First-principles data

HSE predicts that an O atom (bonded to 2 Si at 1.61 to 1.67 Å with an angle of 137°; 3.3 Å from the defect's centre; 0.4 Å into the amorphous SiO2 from the interface) at a Si dangling bond (backed by three Si, a centre of the Pb family) (charge -1; 0.6 Å into the Si from the interface) in a stack of SiO₂/Si(110) (remark: one small model of the interface) has a ground-state intrinsic atomic orbital (IAO) charge on the oxygen atom of -0.90 e.